| Formula | System | Theory | Quadrupole coupling eQVzz/h of ⁷⁵As [MHz] | Net spin on the atom (in its Voronoi cell) [electrons] |
|---|---|---|---|---|
| GaAs | Ta(Ga) center, charge 0, spin 1, about Td symmetry, nucleus: As with 4 Ga at 2.45 to 2.46 Å, 6.2 Å from the atom with the most spin, mean of 12 alike | PBEsol on HSE06 geometries | -1.86 | 0.005 |